According to r2SCAN+SOC, La2IrPd (space group Fm-3m, No. 225) has a density of states within about 0.2 eV of the Fermi energy of 0.595 states/eV per atom and a ⟨vF⟩ of 5.453 10⁵ m/s.
At the r²SCAN level, a neutral magnesium antisite on the antimony site (Mg_Sb) in Mg7Sb (space group P-6m2, No. 187) (48-atom cell) (remark: doubtful) shows a density of states within about 0.4 eV of the Fermi energy of 0.398 states/eV per atom.
According to HSE06, a neutral gallium antisite on the cobalt site (Ga_Co) in Sc3RuCo2Ga3 (space group P31m, No. 157) (27-atom cell, from the pure elements) (remark: doubtful: it includes the strain energy of another functional's geometry) has an E_form of -1.5 eV.
At the r²SCAN level, HfTi3Rh4Si4 (space group Pm, No. 6) shows a V/N of 15 A^3/atom.
According to r²SCAN, a cadmium-on-copper substitution (Cd_Cu) in anti-ReO3 copper nitride (1 in 24) has a length of lattice vector a of 3.792 angstrom, an average distance from the impurity site to the 2 nearest atoms of 2.640 angstrom and a ΔV_atom/V_atom of 0.189 %.
According to r²SCAN, the (111) face of L12 Co3Pd (6.2 Å film) has a net spin moment of 1.5 μB/atom.
At the HSE06 level, the (010) surface of BeZnSe2 (space group Pmn21) (7.6 Å film) shows an IP of 6.2 eV.
At the PBEsol level, a phosphorus-on-nitrogen substitution (P_N) in Sc3AlN2 (space group P63/mmc, No. 194) (1 in 16) shows a density of states within about 0.4 eV of the Fermi energy of 0.392 states/eV per atom.
According to WC, AgPt3AlGa (space group Pmc21, No. 26) (remark: doubtful: it includes the strain energy of another functional's geometry) has a formation energy from the elements of -0.5 eV/atom.
At the PBEsol level, a neutral C vacancy (6-fold site) in Y2FeC4 (space group Ibam) (28-atom cell) shows a density of states within about 0.4 eV of the Fermi energy of 0.339 states/eV per atom.
According to HSE06, the (101) face of Ti4CuBi2 (space group I4/mcm, No. 140) (10.9 Å film) (remark: doubtful: it includes the strain energy of another functional's geometry) has a surface formation energy of 1.4 J/m^2.
At the r²SCAN level, the neutral zinc vacancy (V_Zn) (site 3 of 3) in CaZn11 (space group I41/amd, No. 141) (24-atom cell) shows a mean radial displacement of the defect's first coordination shell (positive outward) of -0.051 angstrom and a largest displacement of a host atom of 0.091 angstrom.